Computed values

Within r2SCAN+rVV10, the reaction Et2S → C2H5S* + C2H5* (Et2S = diethyl sulfide) on clean Mo(110) surface (1.12 nm² periodic slab model) (remark: this method missed its lab check on barriers) is found to have an activation barrier (from the adsorbed state) of 0.75 eV and a transition-state energy (relative to the separated reactants) of -1.60 eV. The reaction Cl* + BuSH → SBu* + HCl (BuSH = butanethiol) on chlorinated monoclinic HfO2(-111), with 2.3 terminal Cl and 6.9 bridging Cl per nm² (1.31 nm² cell) was studied in HSE06-D3(BJ)//r2SCAN+rVV10 (remark: r2SCAN+rVV10 missed its lab check on barriers; includes the strain of a crowded layer), where its activation barrier (from the adsorbed state) equals 1.69 eV and its transition-state energy (relative to the separated reactants) equals 1.04 eV. The reaction MoCl5 → MoCl4* + Cl* on pristine TiC(100) (1.21 nm² periodic slab model) was studied in RPBE//r2SCAN+rVV10 (remark: r2SCAN+rVV10 missed its lab check on barriers), where its activation barrier (from the adsorbed state) equals 0.96 eV and its transition-state energy (relative to the separated reactants) equals -1.11 eV. The ligand transfer F* + Hhfac → hfac* + HF, which hands hfac to a top Al atom (originally bonded to 6 F) on α-AlF3(01-12) at the hexacoordinated surface site (in-plane supercell area: 1.92 nm2) was studied in r2SCAN+rVV10 (remark: this method missed its lab check on barriers), where its activation barrier (from the adsorbed state) equals 1.37 eV, its transition-state energy (relative to the separated reactants) equals -0.52 eV and its reverse barrier (from the adsorbed products) equals 1.67 eV. The reaction CH3* + H* → CH2* + H2(g) (elimination from an adsorbed fragment; the group's H leaves with the other site's H) at two neighbouring top atoms (Ga-CH3 and Ga-H) on GaN(0001) with co-adsorbed H on surrounding sites (0.75 ML H coverage, 1.05 nm² surface cell) was studied in rev-vdW-DF2//r2SCAN+rVV10 (remark: not checked against measurements), where its activation barrier equals 2.32 eV and its reverse barrier (from the adsorbed products) equals 0.63 eV. The etch step (*O)Si(OH)3 + HCOOH(g) → *OH + Si(OCHO)(OH)3(g) (HCOOH breaking the last Si-O back bond; once the site has reacted with 2 H2O) on noncrystalline SiO2 surface with 4.1 OH per 100 Å² (Si site with initial Si-O bond lengths of 1.61, 1.61, 1.63 and 1.65 Å, cleavage of the 1.63 Å bond, 1.45 nm² surface cell) was studied in HSE06-D3(BJ)//r2SCAN+rVV10 with a CCSD(T) cluster correction (remark: r2SCAN+rVV10 missed its lab check on barriers; a higher saddle may lie on the way; one patch of a glass that a learned potential made; one site of one small amorphous model; the surface is metastable, as it has a lower form), where its activation barrier (from the adsorbed state) equals 1.91 eV, its transition-state energy (relative to the separated reactants) equals 0.98 eV, its reverse barrier (from the adsorbed products) equals 1.40 eV and its overall barrier (largest rise from any state to a later one, desorption included) equals 1.91 eV. The reaction O-H* + SiH2(NEt2)2 → O-SiH2(NEt2)* + HNEt2 (first ligand exchange) on Si(100)-(2×1), with one OH and one H on each dimer, and every OH on the same side of the row (1.18 nm² cell) was studied in ωB97M-V//r2SCAN+rVV10 with a CCSD(T) cluster correction (remark: r2SCAN+rVV10 missed its lab check on barriers; crowded by its periodic images), where its activation barrier (from the adsorbed state) equals 0.32 eV, its transition-state energy (relative to the separated reactants) equals -0.56 eV and its reverse barrier (from the adsorbed products) equals 0.90 eV. Within RPBE//r2SCAN+rVV10, the etch step (*N)3Si(NH2) + HF(g) → (*N)3SiF + NH3(g) (HF replacing NH2) on β-Si3N4(10-10) with 4.5 × 10¹⁴ NH2/cm² and 4.5 × 10¹⁴ NH/cm² (lateral cell size: 1.32 nm²) (remark: r2SCAN+rVV10 missed its lab check on barriers; a higher saddle may lie on the way; the saddle covers only a later part of the step) is found to have an activation barrier (from the adsorbed state) of 1.32 eV and a transition-state energy (relative to the separated reactants) of 0.80 eV. The reaction RuCpEt(CO)2 → Ru(C5H5)Et(CO)* + CO* (RuCpEt(CO)2 = dicarbonyl(cyclopentadienyl)(ethyl)ruthenium) on bare C54-TiSi2(001) slab (1.57 nm² periodic slab model) was studied in RPBE//r2SCAN+rVV10 (remark: r2SCAN+rVV10 missed its lab check on barriers; a higher saddle may lie on the way; includes a rearrangement of the surface; other bonds change too; the adsorbed molecule has a nearly broken bond; the slab has a lower form), where its activation barrier (from the adsorbed state) equals 0.09 eV. The etch step CH3Cl(g) → CH3 (on 1 Al and 1 N) + Cl (on 1 Al) (CH3Cl breaking its C-Cl bond) on clean AlN(10-10) (lateral cell size: 0.93 nm²) was studied in HSE06-D3(BJ)//r2SCAN+rVV10 (remark: not checked against measurements), where its activation barrier (from the adsorbed state) equals 1.38 eV, its transition-state energy (relative to the separated reactants) equals 0.35 eV and its reverse barrier equals 3.21 eV. The reaction Si-O + H2O → Si-OH + H-O of one molecule with one Si-O bond in amorphous-phase CaMgSi2O6 (mean value for 3 representative bonds) was studied in PBE0-D3(BJ) on r2SCAN+rVV10 geometries (remark: barely checked against measurements; a learned potential made the glass; probably about 0.2 eV too low, to judge by coupled cluster on molecules; the search is unsure in glasses with a metal; at some sites the attacked bond doesn't fully break; includes the molecule's move from another atom, where it may react more easily; at some sites a higher saddle may lie on the way), where its activation barrier (from the molecule's lowest state beside the bond) equals 1.37 eV. Within rev-vdW-DF2//r2SCAN+rVV10, the reaction SiH2Cl2(g) → SiH2Cl* + Cl* (dissociative adsorption) at the two atoms of one dimer (bare Si and bare Si) on Si(001) 2×1 surface, H-terminated away from the reaction site, with one Sb atom in the nearest top-layer site of the same kind not bonded to the reaction site (Sb not H-terminated, 2.36 nm² slab cell) (remark: r2SCAN+rVV10 missed its lab check on barriers) is found to have an activation barrier (from the adsorbed state) of 0.08 eV, a transition-state energy (relative to the separated reactants) of -0.34 eV, a reverse barrier of 1.93 eV and an overall barrier (largest rise from any state to a later one) of 0.08 eV. Within r2SCAN on r2SCAN+rVV10 geometries, the reaction Si-O + H2O → Si-OH + H-O of one molecule with one Si-O bond in amorphous-phase Si2N2O (at the bond giving the lowest saddle point located) (remark: barely checked against measurements; a learned potential made the glass; probably about 0.2 eV too low, to judge by coupled cluster on molecules; the attacked bond doesn't fully break) is found to have an activation barrier (from the molecule's lowest state beside the bond) of 0.55 eV. Within r2SCAN+rVV10, the reaction N2(g) → N2* (addition to dangling bonds; one N atom bonds to each site) at two neighbouring top atoms (bare C and bare C) on otherwise H-covered 4H-SiC(000-1) (0.98 nm² cell) (remark: this method missed its lab check on barriers; a spin crossing wasn't calculated; its electronic state is in doubt) is found to have an activation barrier (from the adsorbed state) of 0.63 eV, a transition-state energy (relative to the separated reactants) of 0.51 eV, a reverse barrier (from an intermediate) of 0.66 eV and an overall barrier (largest rise from any state to a later one) of 0.63 eV. The reaction Cl* + H* → HCl(g) (recombinative desorption) at two top atoms that surface each other across a trough (Si-Cl and Ge-H) on otherwise hydrogen-covered silicon (110) surface (1.25 nm² simulation cell) was studied in r2SCAN+rVV10 (remark: this method missed its lab check on barriers), where its activation barrier equals 2.68 eV, its reverse barrier (from the adsorbed products) equals 0.06 eV and its overall barrier (largest rise from any state to a later one, desorption included) equals 2.84 eV. The reaction C6H6N* + H2O → aniline + OH* at a full inhibitor layer of aniline (bound by aniline + OH* → C6H6N* + H2O; 4.2 per nm²) on OH-covered Cu2O(100) (5.6 bridging OH per nm²), a model for native Cu oxide (1.43 nm² periodic slab model) was studied in r2SCAN+rVV10 (remark: this method missed its lab check on layers' densities and losses; a higher saddle may lie on the way; an unconfirmed saddle; the top comes before the co-reactant splits), where its activation barrier (from the adsorbed state) equals 1.26 eV and its transition-state energy (relative to the separated reactants) equals 0.83 eV.